Calculated properties

formula	space group	system	functional	result
orthorhombic Ag2 Cs2 Se4 Ti1	C222, orthorhombic	-	MACE-MPA-0 (machine-learned potential)	K_0 19 GPa
epsilon-Cu₃Sn	Pmmn, orthorhombic	ε_biax = +0.8% in the (001) plane	SevenNet-l3i5 (machine-learned potential)	total energy per atom referenced to zero strain 0.526 meV atom⁻¹; average in-plane stress (σ_xx + σ_yy)/2 (tensile > 0) 0.719 GPa
orthorhombic ordered Ga₀.₂In₀.₈As	Imm2, orthorhombic	-	PET-OMat-S (machine-learned potential)	G_VRH 27.07 GPa; E_Hill 68.82 GPa; maximum zone-centre vibrational frequency of the computational cell 228.2 cm⁻¹; VRH Poisson's ratio 0.271; Vickers hardness (empirical model) 4.087 GPa; longitudinal wave velocity of the polycrystalline aggregate 4.041 km s⁻¹
rhombohedral Bi1 Mg1 O3	R-3, rhombohedral	ε_biax = +1% in the (10-10) plane	MACE-MPA-0 (machine-learned potential)	lowest ω_opt(Γ) (< 0 if imaginary) 88.89 cm⁻¹